First-principles data

When O on C's site next to S on C's site in 4H-SiC in P63mc (in its lowest form at each charge) is calculated with hybrid DFT (HSE06) (remark: not checked against measurements), the ΔE$_{form}$ at ε$_{vol}$ = -1.5% (hydrostatic), q = +1, E$_{F}$ at VBM is 248 meV, the ΔE$_{form}$ at ε$_{vol}$ = +1.5% (hydrostatic), q = +1, E$_{F}$ at VBM is -244 meV, the formation enthalpy change of the defect in charge state +1 with -2% equibiaxial strain in the (001) plane, Fermi energy at the valence-band edge is 658 meV, the change in defect formation energy at -1% strain under uniaxial stress along [100] for charge state +1, most favorable orientation, Fermi level at the VBM is 100 meV and the change in defect formation energy at +1% strain under uniaxial stress along [100] for charge state +1, most favorable orientation, Fermi level at the VBM is -210 meV.